{"formula": "γ-molybdenum monocarbide", "sg": "No. 187", "case": "Ca_Mo defect, 1 in 18", "xc": "DFT-LDA", "remark": "doubtful: it includes the strain energy of another functional's geometry", "substitutional energy [eV]": 5.33}
{"formula": "cubic magnesium hexafluorozirconate", "case": "vanadium dopant on a zirconium site, 1 in 4", "xc": "hybrid DFT (HSE06)", "remark": "doubtful: it includes the strain energy of another functional's geometry", "substitutional energy [eV]": 4.46}
{"formula": "AlGa4P2Sb3", "sg": "No. 160", "case": "Zn_Ga defect (site 3 of 4), 1 in 16", "xc": "PBEsol+D3(BJ)", "remark": "doubtful: it includes the strain energy of another functional's geometry", "substitutional energy [eV]": 0.32}
{"formula": "NbRh", "sg": "P4/mmm", "case": "Mn substituting for Rh, 1 in 16", "xc": "PET-OMat-S (machine-learned potential)", "substitutional energy [eV]": 1.32}
{"formula": "CoF6Li2Mg", "sg": "No. 146", "case": "Pb_Li defect (6-fold site), 1 in 8", "xc": "DFT (r2SCAN)", "substitutional energy [eV]": 4.89}
{"formula": "O6Ru2Sr", "sg": "No. 162", "case": "N_O defect, 1 in 18", "xc": "hybrid DFT (HSE06)", "remark": "doubtful: it includes the strain energy of another functional's geometry", "substitutional energy [eV]": 3.47}
{"formula": "Cs2AgAuCl6", "sg": "I4/mmm", "case": "I substituting for Cl (next to 1 Ag), 1 in 24", "xc": "r2SCAN+D3(BJ)", "substitutional energy [eV]": 0.79}
{"formula": "PdPtSi", "sg": "No. 62", "case": "Au_Pd defect, 1 in 8", "xc": "DFT (r2SCAN)", "substitutional energy [eV]": 1.28}
{"formula": "Ca2SnO4 (calcium orthostannate)", "sg": "No. 55", "case": "Zr_Ca defect, 1 in 8", "xc": "DFT (r2SCAN)", "substitutional energy [eV]": 1.30}
{"formula": "InMg9Sn2", "sg": "No. 123", "case": "Tl_In defect, 1 in 4", "xc": "DFT (r2SCAN)", "substitutional energy [eV]": 0.24}
{"formula": "CrIr6V", "sg": "No. 187", "case": "Fe_Ir defect (site 2 of 2), 1 in 18", "xc": "hybrid DFT (HSE06)", "substitutional energy [eV]": 1.97}
{"formula": "CuGe4Ni3Y2", "sg": "No. 115", "case": "Pb_Ge defect (site 2 of 3), 1 in 12", "xc": "hybrid DFT (HSE06)", "substitutional energy [eV]": 1.69}
{"formula": "indium vanadate-V", "case": "Ca_In defect, 1 in 4", "xc": "DFT (r2SCAN)", "substitutional energy [eV]": -1.45}
{"formula": "Al5Rh2", "sg": "No. 194", "case": "Mg_Al defect (next to 8 Al and 4 Rh), 1 in 20", "xc": "PET-MAD-S 1.6 (machine-learned potential)", "substitutional energy [eV]": 0.43}
{"formula": "AgRhTe4", "sg": "No. 10", "case": "Cd_Ag defect, 1 in 4", "xc": "DFT (r2SCAN)", "substitutional energy [eV]": -0.35}
{"formula": "Al2SiO5", "sg": "Pnnm", "case": "Ni substituting for Al (6-fold site), 1 in 8", "xc": "DFT (PBEsol)", "substitutional energy [eV]": 6.16}
{"formula": "Ta2CrB2", "sg": "P4/mbm", "case": "Ga substituting for B, 1 in 12", "xc": "DFT (PBEsol)", "substitutional energy [eV]": 2.88}
{"formula": "PdRuSi2Y", "sg": "No. 119", "case": "Pb_Si defect, 1 in 10", "xc": "DFT (PBEsol)", "substitutional energy [eV]": 2.71}
{"formula": "Ge6Rh7Sc4", "sg": "No. 229", "case": "Mg_Sc defect, 1 in 8", "xc": "r2SCAN+D3(BJ)+SOC", "substitutional energy [eV]": 1.57}
{"formula": "In6GaAs7", "sg": "P1", "case": "Te substituting for As (site 3 of 4), 1 in 14", "xc": "LAK", "remark": "doubtful: it includes the strain energy of another functional's geometry", "substitutional energy [eV]": 0.65}
{"formula": "GaSb3Sr3", "sg": "No. 14", "case": "Si_Ga defect (site 1 of 2), 1 in 8", "xc": "DFT (r2SCAN)", "substitutional energy [eV]": 1.44}
{"formula": "Al10Mn3", "sg": "No. 194", "case": "Ni_Al defect (12-fold site), 1 in 20", "xc": "hybrid DFT (HSE06)", "remark": "doubtful", "substitutional energy [eV]": -0.61}
{"formula": "Ga3Nb3Sb3Ti7", "sg": "No. 189", "case": "Pb_Sb defect, 1 in 6", "xc": "PET-OMAD-S (machine-learned potential)", "substitutional energy [eV]": 1.24}
{"formula": "Ti7WC6N2", "sg": "Pm", "case": "Pb substituting for Ti (site 1 of 7), 1 in 14", "xc": "DFT (PBEsol)", "remark": "doubtful: two programs disagree under PBEsol", "substitutional energy [eV]": 9.31}
{"formula": "hexagonal close-packed ruthenium", "case": "Gd_Ru defect, 1 in 36", "xc": "DFT (PBEsol)", "substitutional energy [eV]": 1.76}
{"formula": "InLa2Pd4Si3", "sg": "No. 115", "case": "Pt_Pd defect (site 3 of 3), 1 in 16", "xc": "DFT (r2SCAN)", "substitutional energy [eV]": -0.62}
{"formula": "HfTi5N4O6", "sg": "Cm", "case": "Ge substituting for Ti (site 2 of 5), 1 in 15", "xc": "DFT (r2SCAN)", "substitutional energy [eV]": 5.02}
{"formula": "Ag2W2O7 (silver ditungstate)", "sg": "No. 2", "case": "vanadium dopant on a tungsten site (5-fold site), 1 in 8", "xc": "DFT (r2SCAN)", "remark": "doubtful", "substitutional energy [eV]": 0.76}
{"formula": "rutile-type iridium oxide", "case": "Sc_Ir defect, 1 in 8", "xc": "DFT (PBEsol)", "substitutional energy [eV]": -6.41}
{"formula": "In2Al5Sb7", "sg": "I-4m2", "case": "Cd substituting for Al (site 3 of 3), 1 in 10", "xc": "DFT (r2SCAN)", "substitutional energy [eV]": 0.81}
{"formula": "CaF2 (calcium fluoride)", "sg": "No. 62", "case": "Na_Ca defect, 1 in 8", "xc": "hybrid DFT (HSE06)", "remark": "doubtful: it includes the strain energy of another functional's geometry", "substitutional energy [eV]": 7.91}
{"formula": "Sc6Ga2N", "sg": "Fm-3m", "case": "Cd substituting for Ga, 1 in 8", "xc": "PET-MAD-S 1.6 (machine-learned potential)", "substitutional energy [eV]": 0.83}